Calculated properties

compound, space group, system, theory, remark, result
cubic W, Im3̄m, "free-standing (110) nanofilm (thickness 0.67 nm), 3 atomic layers thick, top surface covered by an ordered nitrogen overlayer at 7 atoms nm⁻², T = 300 K, current ∥ [11̄1̄]", DFT (r2SCAN), not checked against measurements, "conductance per unit width in the ballistic limit 7.93 G₀/nm; Sharvin conductance per unit cross section GSh/A 0.912 ×10¹⁵ S/m²; specific ballistic conductance (G/A) divided by its bulk value 1.09; bulk-normalized conductivity (CRTA, same τ as bulk) 0.666; G_bal/G_bal,clean along the same crystal direction 0.679"
cubic Ag, Fm3̄m, "free-standing (100) nanofilm (thickness 3.08 nm), 15 atomic layers thick, [001] transport direction, T = 300 K", DFT (r2SCAN), not checked against measurements, "conductance per unit width in the ballistic limit 32.7 G₀/nm; Sharvin conductance per unit cross section GSh/A 0.823 ×10¹⁵ S/m²; specific ballistic conductance (G/A) divided by its bulk value 0.961; bulk-normalized conductivity (CRTA, same τ as bulk) 0.917"
orthorhombic TiSi₂, Fddd, "free-standing (001) nanofilm (thickness 0.64 nm), lattice parameters ordered a < b < c, thickness 3 atomic layers, top face covered with an ordered layer of adsorbed fluorine at 5.1 atoms/nm², [11̄0] transport at 300 K", RPBE on rescaled r2SCAN geometries, not checked against measurements; functionals differ widely on its moments, "conductance per unit width in the ballistic limit 3.64 G₀/nm; Sharvin conductance per unit cross section GSh/A 0.436 ×10¹⁵ S/m²; specific ballistic conductance (G/A) divided by its bulk value 0.712; bulk-normalized conductivity (CRTA, same τ as bulk) 0.287; G_bal/G_bal,clean along the same crystal direction 0.826"
tetragonal NbAs, I4₁md, "free-standing (001) nanofilm (thickness 1.77 nm), 12 atomic layers thick, inequivalent surfaces, Nb termination on top, in-plane current along the less conductive <100> direction at 300 K", PBEsol on rescaled r2SCAN geometries, not checked against measurements, "conductance per unit width in the ballistic limit 7.44 G₀/nm; Sharvin conductance per unit cross section GSh/A 0.329 ×10¹⁵ S/m²; specific ballistic conductance (G/A) divided by its bulk value 6.05; bulk-normalized conductivity (CRTA, same τ as bulk) 4.19; relative contribution of the majority spin channel to the total ballistic conductance 50 %"
cubic Ir, Fm3̄m, "free-standing (110) nanofilm (thickness 0.68 nm), 5 atomic layers thick, top surface covered by an ordered hydrogen overlayer at 9.5 atoms nm⁻², T = 300 K, current ∥ [001]", PBEsol on rescaled r2SCAN geometries, not checked against measurements; functionals differ widely on its moments, "conductance per unit width in the ballistic limit 9.43 G₀/nm; Sharvin conductance per unit cross section GSh/A 1.08 ×10¹⁵ S/m²; specific ballistic conductance (G/A) divided by its bulk value 0.524; bulk-normalized conductivity (CRTA, same τ as bulk) 0.194; G_bal/G_bal,clean along the same crystal direction 0.713"
RhAl, Pm-3m, "free-standing 0.63 nm thick (110) film, 3 atomic layers, with 8 F atoms/nm² adsorbed in an ordered layer on the top face, 300 K, current along [001]", PBEsol on rescaled r2SCAN geometries, not checked against measurements, ballistic conductance per width G/W at -0.2 eV relative to the Fermi level 6.34 G₀/nm; ballistic conductance per width G/W at -0.1 eV relative to the Fermi level 5.71 G₀/nm; ballistic conductance per width G/W at +0.1 eV relative to the Fermi level 5.67 G₀/nm; ballistic conductance per width G/W at +0.2 eV relative to the Fermi level 5.37 G₀/nm
MoSi2, I4/mmm, "free-standing 0.39 nm thick (001) film, 3 atomic layers, both faces Si-terminated and cut 1.29 Å above the next Mo layer, 300 K, current along [110]", RPBE on rescaled r2SCAN geometries, not checked against measurements; the relaxation wasn't fully converged; functionals differ widely on its moments, ballistic conductance per width G/W at -0.2 eV relative to the Fermi level 6.84 G₀/nm; ballistic conductance per width G/W at -0.1 eV relative to the Fermi level 7.26 G₀/nm; ballistic conductance per width G/W at +0.1 eV relative to the Fermi level 7.49 G₀/nm; ballistic conductance per width G/W at +0.2 eV relative to the Fermi level 6.54 G₀/nm
cubic Mo, Im3̄m, "free-standing (111) nanofilm (thickness 0.73 nm), 8 atomic layers thick, top surface covered by an ordered fluorine overlayer at 5.8 atoms nm⁻², T = 300 K, current ∥ [101̄]", PBEsol on rescaled r2SCAN geometries, not checked against measurements, "conductance per unit width in the ballistic limit 5.55 G₀/nm; Sharvin conductance per unit cross section GSh/A 0.595 ×10¹⁵ S/m²; specific ballistic conductance (G/A) divided by its bulk value 0.482; bulk-normalized conductivity (CRTA, same τ as bulk) 0.136; G_bal/G_bal,clean along the same crystal direction 0.781"